* Y3ZrO6 (space group R-3): r²SCAN shifted to the HSE06 gap lowest photon energy with direct absorption coefficient α_dir ≥ 10 μm⁻¹ 1.10 eV, photovoltaic efficiency limit of a 0.5 μm film from direct optical transitions 7.5 %
* LiBaH3 (space group Pm-3m, No. 221): r²SCAN shifted to the HSE06 gap lowest photon energy with direct absorption coefficient α_dir ≥ 10 μm⁻¹ 4.55 eV, coefficient of direct absorption for 589 nm light 0.00 per μm, photovoltaic efficiency limit of a 0.5 μm film from direct optical transitions 0.5 %
* pyrochlore Nd2Pt2O7: r²SCAN shifted to the HSE06 gap lowest photon energy with direct absorption coefficient α_dir ≥ 10 μm⁻¹ 4.13 eV, coefficient of direct absorption for 589 nm light 0.00 per μm, photovoltaic efficiency limit of a 0.5 μm film from direct optical transitions 2.1 %
* Rb2AgLuF6 (space group Fm-3m, No. 225): r²SCAN shifted to the HSE06 gap lowest photon energy with direct absorption coefficient α_dir ≥ 10 μm⁻¹ 7.68 eV, coefficient of direct absorption for 589 nm light 0.00 per μm, photovoltaic efficiency limit of a 0.5 μm film from direct optical transitions 0.0 %
* Fr2EuAgF6 (space group Fm-3m, No. 225): r²SCAN shifted to the HSE06 gap lowest photon energy with direct absorption coefficient α_dir ≥ 10 μm⁻¹ 2.95 eV, coefficient of direct absorption for 589 nm light 0.00 per μm, photovoltaic efficiency limit of a 0.5 μm film from direct optical transitions 5.8 %
* Sr2AuScO6 (space group Fm-3m, No. 225): r²SCAN shifted to the HSE06 gap lowest photon energy with direct absorption coefficient α_dir ≥ 10 μm⁻¹ 3.83 eV, coefficient of direct absorption for 589 nm light 0.00 per μm, photovoltaic efficiency limit of a 0.5 μm film from direct optical transitions 1.7 %
* CsMgPO4·6H2O (space group F-43m): r²SCAN shifted to the HSE06 gap lowest photon energy with direct absorption coefficient α_dir ≥ 10 μm⁻¹ 8.16 eV, coefficient of direct absorption for 589 nm light 0.00 per μm, photovoltaic efficiency limit of a 0.5 μm film from direct optical transitions 0.0 %
* Rb2KRhH6 (space group Fm-3m, No. 225): r²SCAN shifted to the HSE06 gap lowest photon energy with direct absorption coefficient α_dir ≥ 10 μm⁻¹ 5.43 eV, coefficient of direct absorption for 589 nm light 0.00 per μm, photovoltaic efficiency limit of a 0.5 μm film from direct optical transitions 0.0 %
* Ag2HfTeO6 (space group Fm-3m, No. 225): r²SCAN shifted to the HSE06 gap lowest photon energy with direct absorption coefficient α_dir ≥ 10 μm⁻¹ 5.07 eV, coefficient of direct absorption for 589 nm light 0.00 per μm, photovoltaic efficiency limit of a 0.5 μm film from direct optical transitions 0.0 %
* PuSb4O12 (space group Im-3): r²SCAN shifted to the HSE06 gap lowest photon energy with direct absorption coefficient α_dir ≥ 10 μm⁻¹ 4.15 eV, coefficient of direct absorption for 589 nm light 0.00 per μm, photovoltaic efficiency limit of a 0.5 μm film from direct optical transitions 0.3 %
* Ba2YVO6 (space group Fm-3m, No. 225): r²SCAN shifted to the HSE06 gap lowest photon energy with direct absorption coefficient α_dir ≥ 10 μm⁻¹ 3.36 eV, coefficient of direct absorption for 589 nm light 0.00 per μm, photovoltaic efficiency limit of a 0.5 μm film from direct optical transitions 3.2 %
* Rb2HgCdF6 (space group Fm-3m): r²SCAN shifted to the HSE06 gap lowest photon energy with direct absorption coefficient α_dir ≥ 10 μm⁻¹ 5.95 eV, coefficient of direct absorption for 589 nm light 0.00 per μm, photovoltaic efficiency limit of a 0.5 μm film from direct optical transitions 0.0 %
* K2YIO6 (space group Fm-3m, No. 225): r²SCAN shifted to the HSE06 gap lowest photon energy with direct absorption coefficient α_dir ≥ 10 μm⁻¹ 5.76 eV, coefficient of direct absorption for 589 nm light 0.00 per μm, photovoltaic efficiency limit of a 0.5 μm film from direct optical transitions 0.0 %
* double perovskite Ba2ScTaO6 (space group Fm-3m): r²SCAN shifted to the HSE06 gap lowest photon energy with direct absorption coefficient α_dir ≥ 10 μm⁻¹ 5.35 eV, coefficient of direct absorption for 589 nm light 0.00 per μm, photovoltaic efficiency limit of a 0.5 μm film from direct optical transitions 0.0 %
* Sr4LaMn5O15 (space group C2/m, No. 12): r²SCAN+U shifted to the HSE06 gap lowest photon energy with direct absorption coefficient α_dir ≥ 10 μm⁻¹ 0.98 eV, photovoltaic efficiency limit of a 0.5 μm film from direct optical transitions 22.9 %
* Ba2PmSbO6 (space group Fm-3m, No. 225): r²SCAN shifted to the HSE06 gap lowest photon energy with direct absorption coefficient α_dir ≥ 10 μm⁻¹ 6.64 eV, coefficient of direct absorption for 589 nm light 0.00 per μm, photovoltaic efficiency limit of a 0.5 μm film from direct optical transitions 0.0 %
* erbium aluminum garnet (Er3Al5O12): r²SCAN shifted to the HSE06 gap lowest photon energy with direct absorption coefficient α_dir ≥ 10 μm⁻¹ 7.58 eV, coefficient of direct absorption for 589 nm light 0.00 per μm, photovoltaic efficiency limit of a 0.5 μm film from direct optical transitions 0.0 %
* Ba2OsH6 (space group Fm-3m): r²SCAN shifted to the HSE06 gap lowest photon energy with direct absorption coefficient α_dir ≥ 10 μm⁻¹ 4.14 eV, coefficient of direct absorption for 589 nm light 0.00 per μm, photovoltaic efficiency limit of a 0.5 μm film from direct optical transitions 1.3 %
* Rb2LiSbCl6 (space group Fm-3m, No. 225): r²SCAN+rVV10 shifted to the HSE06 gap lowest photon energy with direct absorption coefficient α_dir ≥ 10 μm⁻¹ 4.21 eV, coefficient of direct absorption for 589 nm light 0.00 per μm, photovoltaic efficiency limit of a 0.5 μm film from direct optical transitions 0.0 %
* K6MnF8 (space group Fm-3m, No. 225): r²SCAN+U shifted to the HSE06 gap lowest photon energy with direct absorption coefficient α_dir ≥ 10 μm⁻¹ 8.54 eV, coefficient of direct absorption for 589 nm light 0.00 per μm, photovoltaic efficiency limit of a 0.5 μm film from direct optical transitions 0.0 %
* Rb2CdNiF6 (space group Fm-3m): r²SCAN+U shifted to the HSE06 gap lowest photon energy with direct absorption coefficient α_dir ≥ 10 μm⁻¹ 7.60 eV, coefficient of direct absorption for 589 nm light 0.00 per μm, photovoltaic efficiency limit of a 0.5 μm film from direct optical transitions 0.0 %
* ordered Cs0.25Rb0.75I (space group Pm-3m, No. 221): r²SCAN shifted to the HSE06 gap + SOC lowest photon energy with direct absorption coefficient α_dir ≥ 10 μm⁻¹ 5.44 eV, coefficient of direct absorption for 589 nm light 0.00 per μm, photovoltaic efficiency limit of a 0.5 μm film from direct optical transitions 0.0 %
* SrFeCmHfO6 (space group F-43m, No. 216): r²SCAN+U shifted to the HSE06 gap lowest photon energy with direct absorption coefficient α_dir ≥ 10 μm⁻¹ 5.00 eV, coefficient of direct absorption for 589 nm light 0.00 per μm, photovoltaic efficiency limit of a 0.5 μm film from direct optical transitions 0.3 %
* ordered Mg0.75Hg0.25S (space group P-43m, No. 215): r²SCAN shifted to the HSE06 gap lowest photon energy with direct absorption coefficient α_dir ≥ 10 μm⁻¹ 3.63 eV, coefficient of direct absorption for 589 nm light 0.00 per μm, photovoltaic efficiency limit of a 0.5 μm film from direct optical transitions 4.6 %